Computed values

## CoRhPt2 [P4mm]
DFT (r2SCAN) results
total magnetic moment per atom: 0.97 μB/atom

## SrGdCoO4 [I4mm]
r2SCAN+U results
total magnetic moment per atom: 0.00 μB/atom

## Mn2O3F [Amm2]
r2SCAN+U results
total magnetic moment per atom: 1.17 μB/atom

## Co3Pt5 [Cmmm]
DFT (r2SCAN) results
total magnetic moment per atom: 1.03 μB/atom

## Fe2Si [Pnma]
DFT (r2SCAN) results
total magnetic moment per atom: 1.50 μB/atom

## Ni5Pt3 [P4/mmm]
DFT (r2SCAN) results
total magnetic moment per atom: 0.62 μB/atom

## TiMnGa2 [P4/mmm]
DFT (r2SCAN) results
total magnetic moment per atom: 0.83 μB/atom

## Sc6Co2Al [Immm]
DFT (r2SCAN) results
total magnetic moment per atom: 0.00 μB/atom